- wurtzite gallium mononitride, Nb(Ga), defect charge of +2: DFT-r2SCAN separation between the niobium atom and each of its 4 nearest nitrogen atoms 1.95 Å, longitudinal force constant Φ_L(Nb–N) for the 4 N atoms nearest to Nb 16.3 eV/Å²